We ran DFT-PBE on AlMoCo₆ [P6̄m2] (+0.8% biaxial strain in the (11-20) plane) and found that its εzz (z normal to the (112̄0) plane) is -0.684 %.

When VMo₂N₃ [P6̄m2] (+1.6% biaxial strain in the (11-20) plane) is calculated with DFT-PBEsol, the εzz (z normal to the (112̄0) plane) is -1.093 %.

We ran DFT-PBEsol on Ni₂In₃ [P3̄m1] (+1.5% biaxial strain in the (11-20) plane) and found that its εzz (z normal to the (112̄0) plane) is -1.319 %.

When 2H-CuInO2 [P63/mmc] (-1.6% biaxial strain in the (11-20) plane) is calculated with DFT-PBE, the εzz (z normal to the (112̄0) plane) is 1.682 %.

We ran DFT (r2SCAN) on ScGaO₃ [P6₃/mmc] (-1.2% biaxial strain in the (11-20) plane) and found that its εzz (z normal to the (112̄0) plane) is 1.198 %.

When Au3InSn4 [P-3m1] (-0.75% biaxial strain in the (11-20) plane) is calculated with DFT-PBEsol, the εzz (z normal to the (112̄0) plane) is 0.952 %.

We ran DFT-PBE on ordered Sn₀.₅Ge₀.₅ [P6₃mc] (+1.2% biaxial strain in the (11-20) plane) and found that its εzz (z normal to the (112̄0) plane) is -0.668 %.

We ran DFT-PBE on ordered Sn₀.₁Si₀.₄Ge₀.₅ [R3m] (+2% biaxial strain in the (11-20) plane) and found that its εzz (z normal to the (112̄0) plane) is -1.026 %.

When Al₂NP [R3m] (+2% biaxial strain in the (11-20) plane) is calculated with DFT-PBEsol, the εzz (z normal to the (112̄0) plane) is -1.533 %.

When MgCd₂ZnO₄ [P3m1] (-0.5% biaxial strain in the (11-20) plane) is calculated with DFT-PBE, the εzz (z normal to the (112̄0) plane) is 0.601 %.

When B₂CS [R3m] (+2.4% biaxial strain in the (11-20) plane) is calculated with DFT-PBEsol, the εzz (z normal to the (112̄0) plane) is -0.654 %.

When AlInPAs [R3m] (+1.6% biaxial strain in the (11-20) plane) is calculated with DFT-PBE, the εzz (z normal to the (112̄0) plane) is -0.927 %.

When In₂GaAlO₆ [R3] (+1% biaxial strain in the (11-20) plane) is calculated with DFT-PBEsol, the εzz (z normal to the (112̄0) plane) is -0.845 %.

We ran DFT-PBEsol on ferroelectric LiTaO3 [R3c] (+2.4% biaxial strain in the (11-20) plane) and found that its εzz (z normal to the (112̄0) plane) is -1.385 %.

When Os [P63/mmc] (+1% biaxial strain in the (11-20) plane) is calculated with DFT-PBE, the εzz (z normal to the (112̄0) plane) is -0.550 %.

When alpha-quartz-type FePO4 [P3121] (-1% biaxial strain in the (11-20) plane) is calculated with DFT-PBEsol (remark: not the ground state), the εzz (z normal to the (112̄0) plane) is 0.496 %.